Calculated properties

orthorhombic BaSO₄ (space group Pnma, No. 62), (001) facet, 3.6 Å film | LDA | electron affinity χ: 1.54 eV
orthorhombic Ga₅InP₄As₂ (space group C222, No. 21), Si-for-Ga substitution (site 1 of 3), 1 in 10 | TM (remark: doubtful: it includes the strain energy of another functional's geometry) | ΔE_sub: 1.32 eV
trigonal Zn₃Ti₉CN₂ (space group P3̄m1, No. 164) | LDA (remark: doubtful: it includes the strain energy of another functional's geometry) | ΔE_f: -0.89 eV per atom
cubic Al₃Ti, Na-for-Ti substitution, 1 in 8 | PBEsol | ΔE_sub: 1.91 eV
rhombohedral Co₆Nb₆Ta (space group R3̄m, No. 166) | r²SCAN | C33: 382.6 GPa | C44: 87.29 GPa | Hill-averaged Poisson ratio: 0.294 | longitudinal sound speed in the polycrystalline material: 6.135 km s⁻¹ | transverse acoustic velocity v_T in polycrystalline form: 3.316 km s⁻¹ | Debye temperature from elastic wave velocities: 456.0 K
UCu4Al8 (space group I4/mmm), neutral U-on-Al antisite (12-fold site), 26-atom cell | PBEsol | average outward displacement of the defect's nearest neighbors: 0.030 Å | largest displacement of a host atom: 0.386 Å
ThIrSi3 (space group I4mm), (100) surface, 4.2 Å film | HSE06 | calculated E_gap: 0.00 eV; vs observed: bulk ThIrSi3 (tI10, I4mm): band gap = 0 eV (a metal, no gap)
triclinic Sb₆SSe₃Te₅ (space group P1, No. 1), neutral interstitial Te, 30-atom cell, from the pure elements | HSE06+D3(BJ) (remark: doubtful: it includes the strain energy of another functional's geometry) | defect formation enthalpy ΔH_f: 0.91 eV
tetragonal Pd₉Zr₂Ca (space group P4/mmm, No. 123), neutral missing Zr atom, 24-atom cell, from the pure elements | PET-OMat-S (machine-learned potential) | defect formation enthalpy ΔH_f: 4.81 eV
orthorhombic Bi₄Ca₄Sr₃BaS₂ (space group Amm2, No. 38) | PET-OMAD-S (machine-learned potential) | atomic volume: 33.6 Å³/atom
TlLaI, Ra-for-La substitution in a sheet, 1 in 8 | r²SCAN (remark: doubtful: a reported test of magnetic order or of stability may not show what is said of it) | average bond length at the dopant site (6 nearest neighbors): 3.514 Å
orthorhombic Rh₂Cr (space group Cmcm, No. 63), (010) facet, 20.5 Å film | HSE06 | calculated E_gap: 0.00 eV
Bi₂Sb₂Se₃Te₃, I-for-Se substitution (3-fold site) in a sheet, 1 in 6 | PBEsol+D3 | vacuum work function: 4.44 eV
tetragonal Ga₂S₂Te (space group I4₁md, No. 109), Hf-for-Ga substitution, 1 in 16 | TASK | total spin moment m_s of the cell: 1.001 μ_B | largest on-site spin moment: 0.614 μ_B
tetragonal ZnAg₂SiTe₄ (space group I4̄2m, No. 121) | HSE06 | calculated largest eigenvalue gap in the neighborhood of the Fermi level: 0.942 eV | calculated energy gap between occupied and unoccupied states: 0.942 eV
Ti3Cu (space group Pm-3n), neutral Cu vacancy, 32-atom cell | r²SCAN | average outward displacement of the defect's nearest neighbors: 0.044 Å | largest displacement of a host atom: 0.044 Å